DFT results

TaF5 adsorbed on TiN(111) terminated by a NH monolayer that continues the N sublattice, associative (non-dissociative) adsorption at 1.08 nm⁻² by rev-vdW-DF2 (remark: an idealized termination) => shortest bond from adsorbate Ta to surface N 2.21 Å